formula; space group; case; method; remark; result; experiment
trigonal tellurium; -; +4.5% shear strain between [1-100] and [0001]; PBE+D3(BJ); -; lowest optical phonon at the zone centre (negative if imaginary) 78.96 cm⁻¹; -
NbS8W3; Imm2; -; GFN1-xTB (tight binding); -; volume 16.9 Å³/atom; -
AsB2Sb; R3m; +1% uniaxial strain along [0001]; PBEsol; -; "lattice constant a 3.533 Å; lattice constant c 17.53 Å; density 5.739 g/cm³; mean distance to the nearest neighbour 2.121 Å; shortest distance from Sb to its first shell of neighbours 2.200 Å; longest distance from Sb to its first shell of neighbours 2.283 Å"; -
ZrO2; P42/nmc; -2.4% biaxial strain in the (001) plane; HSE06@PBE; -; calculated smallest direct gap 6.371 eV; ZrO2 (tetragonal, P42/nmc): smallest direct gap 5.87 eV (film, nanostructure, 5 nm layers in Al2O3 nanolaminate, Al2O3 absorption subtracted, optical transmission and reflection)
Al4AsSb3; P-4m2; -; PBE; -; volume 28.5 Å³/atom; -
ordered Sn0.25Si0.25Ge0.5; Pmm2; at 4 GPa; PET-MAD-S 1.6 (machine-learned potential); -; volume 23.7 Å³/atom; -
elemental manganese; Fm-3m; -; PBEsol; -; "density 8.732 g/cm³; mean distance to the nearest neighbour 2.454 Å; lattice constant a 3.470 Å; mean distance from the Mn site to its 12 nearest neighbours 2.454 Å"; Mn (phase not stated): density 7.3 g/cm³ (one of several solid forms)
CS2Ti2; I4/mmm; -1% biaxial strain in the (001) plane; LDA (VWN); doubtful; density of states within about 0.2 eV of the Fermi level 0.266 states/eV per atom; -